[PBEsol ΔSCF on r2SCAN+rVV10 geometries] fluorinated (1̄11) face of monoclinic-phase HfO₂ carrying 18.3 fluorine atoms per square nanometer, surface Hf atom (bonded to 4 F and 4 O; 2.2 Å below the adsorbate-free surface's top heavy atom) beside intact adsorbed hexafluoroacetylacetone (enol), at a coverage of 0.76/nm² (remark: its lab check passed, but had no case like this; the surface is metastable, as it has a lower form; its calibration, in a metal, may not carry over; a bond of the surface opens; less sure for a transition metal in a compound): core-level Hf 4f7/2 binding energy (from the vacuum level of the adsorbate-free surface, calibrated to one measured line) = 24.34 eV